orthorhombic Rb$_{3}$K$_{3}$OTe$_{2}$ (Fmm2) | DFT-PBEsol | ΔE$_{f}$ -1.02 eV/atom
tetragonal Zr$_{3}$In$_{2}$Si (P4/mmm) | DFT (LDA) | ΔE$_{f}$ -0.49 eV/atom
tetragonal La$_{2}$O$_{2}$BrI (P4mm) | r²SCAN+D3(BJ) | ΔE$_{f}$ -3.36 eV/atom
trigonal Li$_{3}$Lu$_{2}$ScTe$_{6}$ (P$\bar{3}$1m) | r²SCAN+D3(BJ)-ATM | ΔE$_{f}$ -1.45 eV/atom
trigonal InSnS$_{3}$ (P$\bar{3}$1m) | r²SCAN+rVV10 | ΔE$_{f}$ -0.56 eV/atom
Mg6SeTe5 (R3) | PBEsol+D3(BJ) (remark: doubtful: it includes the strain energy of another functional's geometry) | ΔE$_{f}$ -0.81 eV/atom
orthorhombic magnesium orthosilicate (Fddd) | DFT-PBEsol | ΔE$_{f}$ -2.80 eV/atom; vs experiment: Mg2SiO4 (Pnma): formation enthalpy -512.6 kcal/mol (298 K)
Mg6In2N (P4/mmm) | TM | ΔE$_{f}$ -0.26 eV/atom